DFT results

Ti5Sn4 [P63/mcm], (0001) slab; DFT (r2SCAN); surface energy: 1.30 J/m²
Ho3AlN [Pm-3m], (211) slab; DFT (r2SCAN); surface energy: 1.57 J/m²